CsTlRuF₆ (F4̄3m) by PBEsol → average volume per atom 18.6 A^3/atom
TiPdSi (P4/nmm) by r2SCAN → average volume per atom 15.0 A^3/atom